Computed values

With r2SCAN, we obtain for Sc-doped wurtzite Zn₀.₆₇Mg₀.₃₃O with Sc on 12.5% of cation sites and charge-compensating vacancies on 6.25% of cation sites (zero external stress, random alloy modelled by one Zn₂₃Mg₁₆Sc₆O₄₈ SQS, no domain walls) (remark: the same calculation in r2SCAN+rVV10 missed its lab check; functionals disagree widely) a d33,f with in-plane substrate clamping, along c of 22.00 pm/V.

With LDA, we obtain for the polar Pca2₁ phase of HfO₂ with 12.5 cat.% Y and compensating vacancies on 3.12% of O sites ((001) thin film under -2% epitaxial strain, equal biaxial, one Hf₂₈Y₄O₆₂ SQS supercell, single-domain, Cartesian 1 along the longest lattice vector of the polar cell, 3 along +P with fluorite as the zero of polarization) (remark: not checked against measurements) a piezoelectric charge constant d33,f of a clamped film, perpendicular to the film plane of -0.94 pm/V.